Calculated properties

At the HSE06 level, P₄Pt₄Zr₃ (I4̄2m, tetragonal) shows a computed band gap of 1.3 eV. At the optB88-vdW level, Cd₃SeTe₃Zn (R3m, rhombohedral) shows a volume of 33 A^3/atom. At the MACE-MPA-0 (machine-learned potential) level, AlCo₂Ni (P4/mmm, tetragonal) (at 12 GPa) (remark: doubtful: it relaxed to a cell whose proportions differ from the given one's by over 8%) shows a volume of 11 A^3/atom. According to LDA, Mg2Zn3Se4Te (Imm2) has an effective mass of electrons of 0.13 m0. According to HISS+SOC, In3Al3As3N2Sb (Cm) has a computed band gap of 0.0 eV. At the TPSS level, AlBiLaO₆Sc (R3, rhombohedral) (remark: doubtful: it includes the strain energy of another functional's geometry) shows a formation energy per atom of -2.9 eV atom⁻¹. According to GGA-PBEsol, Al₄Hf₂La (I4/mmm, tetragonal) (at the lattice parameters of LaNb₂Al₄) has a DOS within ~0.2 eV of E_F of 0.884 states/eV per atom. At the GGA-PBEsol level, AgCuGa (P6̄m2, hexagonal) shows a computed band gap of 0.0 eV.